Computed values

[r²SCAN] Sc3C2Br (space group P63/mmc): r2SCAN gap without the coupling = 0.85 eV
[r²SCAN] monoclinic RhCuS2 (space group #11): mean Bader charge (Cu) = 0.40 e, mean Bader charge (Rh) = 0.63 e, mean Bader charge (S) = -0.52 e